2H-MoS2 (P63/mmc) | r2SCAN+rVV10 | shear modulus 39 GPa | Young's modulus 96 GPa; vs experiment: Young's modulus 330 GPa (suspended thin sheets, average)
monoclinic IrSiS (P21/c) | HSE06 hybrid DFT | calculated E_g (direct) 2.00 eV | calculated band-gap energy (incl. SOC) 1.83 eV | D_calc 8.92 g/cm³ | energy relative to competing phases -21 meV/atom
Ca5PtAu2 (Pbam) | r2SCAN meta-GGA | D_calc 5.99 g/cm³ | energy relative to competing phases 23 meV/atom | crystal binding energy relative to isolated atoms 3.62 eV per atom | N(E_F) 0.51 per eV per atom
rhombohedral Ba3SrCa3 (R3) | r2SCAN meta-GGA | E_f 0.02 eV per atom